{"formula": "TaIr5", "sg": "C2/m", "xc": "PBEsol", "lowest ω_opt(Γ) (< 0 if imaginary) [1/cm]": 116.5}
{"formula": "LaSc2Mg3", "sg": "P4/mmm", "xc": "PBEsol", "cell volume per atom [Å³/atom]": 24.9}
{"formula": "GaAlSTe2", "sg": "Cc", "xc": "AK13", "m_e* [m_e]": 0.87}
{"formula": "Ru2CuAl3", "sg": "P4/mmm", "xc": "r2SCAN", "lowest ω_opt(Γ) (< 0 if imaginary) [1/cm]": 120.1}
{"formula": "InGa3Al2Sb6", "sg": "Pmm2", "xc": "PET-OMAD-S (machine-learned potential)", "ΔE_f [eV per atom]": -0.11}
{"formula": "BaPd2Ag4", "sg": "I4/mmm", "xc": "PBEsol", "ΔE_f [eV per atom]": -0.17}
{"formula": "InAl4P5", "sg": "Imm2", "xc": "PBEsol", "remark": "doubtful", "m_e* [m_e]": 0.34}
{"formula": "chalcopyrite ZnSnN2", "case": "+0.5% biaxial strain in the (001) plane", "xc": "PET-MAD-S 1.6 (machine-learned potential)", "lowest ω_opt(Γ) (< 0 if imaginary) [1/cm]": 147.1}
{"formula": "La7Zn", "sg": "Fm-3m", "xc": "SevenNet-0 (machine-learned potential)", "remark": "without LO-TO splitting", "ω_max(Γ) [1/cm]": 64}
{"formula": "Cu2Ag2Zn", "sg": "I4/mmm", "xc": "r2SCAN", "ΔE_f [eV per atom]": 0.01}
{"formula": "Pt6CdAg3", "sg": "Pm", "case": "+2.25% biaxial strain in the (010) plane", "xc": "r2SCAN", "remark": "without LO-TO splitting", "ω_max(Γ) [1/cm]": 191}
{"formula": "Mg2V2O7", "sg": "C2/m", "case": "-1% biaxial strain in the (100) plane", "xc": "revM11", "calculated minimum direct band gap [eV]": 9.920}